Simulation summary

compound & symmetry & functional & powder average of the second-order non-linear coefficient d at zero frequency [pm/V] & largest static nonlinear optical coefficient d for parallel polarisations [pm/V] \\
\hline
NaIO$_{3}$·H$_{2}$O & #1 & r2SCAN, static, by perturbation theory & 7.23 & 13.69 \\
sodium orthovanadate & #31 & r2SCAN, static, by perturbation theory & 0.65 & 1.14 \\
Li$_{2}$CaTiO$_{4}$ & #121 & r2SCAN, static, by perturbation theory & 4.04 & 5.52 \\
KBiTeS & #160 & r2SCAN, static, by perturbation theory & 36.75 & 53.66 \\